Simulation summary

Q: What does HSE06 give for a Lu-on-Hf substitution adjacent to a F-on-O substitution in m-hafnium dioxide (charge -1, spin 1/2, on the O site with 3 Hf at a mean 2.08 Å, about C1 symmetry, nucleus: Hf with 7 O at 2.07 to 2.25 Å, 3.2 Å from the atom with the most spin)?
A: The spin density integrated over the atom's Voronoi cell is 0.165 electrons, the local s-channel spin population (PAW-sphere projection) is 0.001 electrons, the site-projected net spin of p character (PAW sphere) is 0.003 electrons and the integrated d spin density inside the atomic PAW sphere is 0.138 electrons.

Q: What does r2SCAN on HSE06 geometries give for a C monovacancy adjacent to a Sc-on-Si substitution in 4H-carborundum (4H polytype, charge 0, spin 1/2, on the hexagonal site of C and the quasi-cubic site of Si, about Cs symmetry, nucleus: Si with 4 C at 1.88 to 1.89 Å, 6.28 Å from the atom with the most spin, mean of 2 alike)?
A: The spin density integrated over the atom's Voronoi cell is 0.010 electrons.